Simulation summary

When an As atom occupying a Se lattice site in Mg4CdSe5 (space group P3m1) is calculated with r²SCAN+rVV10, against HSE06's band edges, the position of the defect's donor level below E_CBM is 2.24 eV, the acceptor energy level E_A measured from the top of the valence band is 1.03 eV and the ionisation energy of the defect's deepest level with respect to the closer band edge is 1.03 eV.

When Y on Ca's site in Ca14HgCdO16 (space group P4/mmm) is calculated with r²SCAN, against HSE06's band edges, the position of the defect's donor level below E_CBM is 0.57 eV and the ionisation energy of the defect's deepest level with respect to the closer band edge is 0.57 eV.